DFT results

vdW-DF2 gives the hexagonal RhIrTa (10-10) surface in P63/mmc, hexagonal (3.8 Å thin film) an electronic density of states near the Fermi level (within about 0.2 eV) of 0.809 states/eV per atom.
r2SCAN gives the trigonal Pd2TeSe6 (11-20) surface in P-31m, trigonal (10.1 Å thin film) a surface energy of 0.21 J/m2.
HSE06 predicts that a neutral Zn_Si center in stannite-type copper zinc silicon selenide (supercell size: 32 atoms) has a calculated widest band gap in the vicinity of the Fermi level of 1.165 eV, a calculated energy gap between occupied and unoccupied states of 0.000 eV, a total magnetization of the cell of 2 μ_B and a highest spin magnetic moment among all atomic sites of 0.121 μ_B. In the lab, undoped Cu2ZnSiSe4 (orthorhombic, wurtzite-derived, Pmn21) shows a band gap of 2.2 eV.
r2SCAN gives triclinic BiIrSr2O6 in P-1, triclinic (remark: not the ground state; doubtful) a Poisson's ratio from the Hill-averaged bulk and shear moduli of 0.376, a speed of sound (longitudinal, polycrystalline) of 4.823 km/s, a transverse wave speed cT in a polycrystalline solid of 2.153 km/s and a ΘD (elastic) of 297.7 K.
r2SCAN gives a neutral Vac_Zn center in orthorhombic ZnTi4N2 in Cmcm, orthorhombic (supercell size: 42 atoms) a mean radial shift ⟨Δr⟩ of the defect's first neighbours (negative if inward) of -0.090 Å and a largest displacement magnitude among host-lattice atoms of 0.142 Å.
HSE06 predicts that Heusler HfNi2Al in Fm-3m has a calculated electronic band gap of 0.00 eV. In the lab, HfNi2Al (Fm-3m) shows a band gap of 0 eV (Heusler, a metal, no gap).
BEEF-vdW gives monoclinic Sc6As2S in C2/m, monoclinic a formation energy of -1.05 eV atom⁻¹.
r2SCAN gives the rhombohedral W3Te4 (10-11) surface in R-3, rhombohedral (14.1 Å thin film) a work function of 4.99 eV.
HSE06 gives the tetragonal plutonium oxyfluoride (1 0 0) surface in P4/nmm, tetragonal (7.8 Å thin film) a net spin moment of 1.67 μ_B/atom.
r2SCAN+D4 gives the (100) surface of FrAuSe in Cmcm (3.6 Å film) a surface energy of 0.24 J/m2.
HISS predicts that Ga2AlAsSe3 in Cm has a calculated widest band gap in the vicinity of the Fermi level of 1.707 eV and a calculated energy gap between occupied and unoccupied states of 1.707 eV.
rev-vdW-DF2 gives monoclinic ordered Hf0.8Zr0.2Se2 in C2/m, monoclinic a volume of 24.9 Å³/atom.
SevenNet-l3i5 (machine-learned potential) predicts that a Rh_Ga center (2-fold site) in tetragonal iron trigallide in P42/mnm, tetragonal (1 out of 24) has a substitution energy of -0.24 eV.
r2SCAN gives a S_O center (2-fold site) in trigonal Cr5Ba5O14 in P-3m1, trigonal (1 out of 14) (remark: not the ground state) a cell length a of 5.746 Å, a lattice parameter c of 12.42 Å, a ⟨dNN⟩ at the dopant site of 2.128 Å and a ΔV_atom/V_atom of 4.246 %.
r2SCAN predicts that S substituting for O (site 1 of 3) in CaV2O6 in C2/m (1 in 36) has a substitution energy of 2.80 eV.
PBEsol+DMFT predicts that cubic AlTiZr2 in Fm-3m, cubic has a largest persistent d-electron local moment in the paramagnet of 1.221 μ_B and a largest instantaneous d-shell moment m_inst of 1.937 μ_B.